Formula, Symmetry, System, Functional, Remark, Surface energy γ [J m-2], lab value
MoWSi4, Imma, "(110) surface, film thickness 5.9 Å", DFT (PBEsol), -, 2.75, -
Ta3Ge5Si, C2, "(001) surface, film thickness 20.3 Å", r2SCAN meta-GGA, doubtful: it includes the strain energy of another functional's geometry, 1.83, -
AgGdS2, R3m, "(11-20) surface, film thickness 6.6 Å", DFT (PBE), -, 0.43, -
NiCo2Ti2Si4, P3m1, "(11-20) surface, film thickness 7.5 Å", SevenNet-l3i5 (machine-learned potential), -, 1.63, -
In2PAs, R3m, "(11-20) surface, film thickness 4.3 Å", PBE+D3(BJ), doubtful: it includes the strain energy of another functional's geometry, 0.59, -
titanium monocarbide, P63/mmc, "(10-10) surface, film thickness 6.2 Å", vdW-DF-cx, doubtful: it includes the strain energy of another functional's geometry, 2.22, TiC (Fm-3m): mean surface energy 1.19 J/m² (polycrystal)
Al2RuCo, P4/mmm, "(110) surface, film thickness 6.2 Å", PW91, doubtful: it includes the strain energy of another functional's geometry, 2.28, -
Ca4SrS5, R-3m, "(11-20) surface, film thickness 4.0 Å", SevenNet-l3i5 (machine-learned potential), -, 0.72, -
MgLi2, Cmcm, "(100) surface, film thickness 9.8 Å", PET-MAD-S 1.6 (machine-learned potential), -, 0.59, -
In5N2P3, Imm2, "(100) surface, 7.8 Å film", PET-OMAD-S (machine-learned potential), -, 0.71, -
tantalum disilicide, I4/mmm, "(001) surface, film thickness 8.2 Å", DFT (PBEsol), -, 2.17, -
Ta3N5, Cmcm, "(001) surface, 15.4 Å film", DFT (PBEsol), -, 1.93, -
B27 titanium monosilicide, -, "(100) surface, film thickness 9.8 Å", DFT (PBE), -, 2.33, -
MoCrCN, P3m1, "(11-20) surface, film thickness 4.2 Å", DFT-LDA, doubtful: it includes the strain energy of another functional's geometry, 3.14, -
V2Nb2CN3, Imm2, "(100) surface, film thickness 7.2 Å", r2SCAN meta-GGA, -, 3.01, -
alpha-quartz GeO2, P3221, "(0001) surface, 7.5 Å film", SevenNet-0 (machine-learned potential), -, 0.80, -
theta-tantalum mononitride, P-6m2, "(11-20) surface, film thickness 8.9 Å", WC, doubtful: it includes the strain energy of another functional's geometry, 3.57, -
rock-salt magnesia, -, "(110) surface, film thickness 8.9 Å", DFT-LDA, doubtful: it includes the strain energy of another functional's geometry, 2.52, MgO (Fm-3m): surface energy 1.2 J/m² (experimental)
TiZrSrBaO6, I-4, "(100) surface, film thickness 11.4 Å", rigid-ion Morse (force field), doubtful, 1.86, -
VS2, P42/mnm, "(100) surface, 11.3 Å film", DFT (PBE), doubtful: it includes the strain energy of another functional's geometry, 0.26, -
Hf4CN2, I-4m2, "(100) surface, film thickness 4.5 Å", PET-OMAD-S (machine-learned potential), -, 1.68, -
Cd3SSeTe, Imm2, "(010) surface, film thickness 11.1 Å", Stillinger-Weber (force field), -, 0.72, -
Ti3Hf, Pmmm, "(110) surface, film thickness 9.7 Å", DFT (PBE), "doubtful: the cells may differ in a second way, such as a distortion that only some of them made, so their differences needn't come from the stated change", 1.62, -
NiAs-type palladium antimonide, -, "(11-20) surface, film thickness 4.1 Å", optB88-vdW, doubtful: it includes the strain energy of another functional's geometry, 0.81, -
PdPtSi2, Pmn21, "(010) surface, film thickness 16.6 Å", DFT (PBEsol), -, 1.81, -
PtTiSiGe, Pmn21, "(100) surface, film thickness 7.3 Å", DFT-LDA, doubtful: it includes the strain energy of another functional's geometry, 1.82, -
TiTaSi4, P21/m, "(010) surface, 5.4 Å film", DFT-LDA, doubtful: it includes the strain energy of another functional's geometry, 1.94, -
Li3Hg, Fm-3m, "(110) surface, film thickness 9.2 Å", DFT (PBE), -, 0.58, -
Ga2NP, R3m, "(11-20) surface, film thickness 7.0 Å", SevenNet-l3i5 (machine-learned potential), -, 0.35, -
delta′-niobium mononitride, P63/mmc, "(11-20) surface, film thickness 9.0 Å", DFT (PBE), -, 2.51, -
rock-salt MgS, Fm-3m, "(001) surface, 10.4 Å film", AM05, -, 0.49, -
LaRhGe3, I4mm, "(100) surface, 6.6 Å film", WC, -, 1.14, -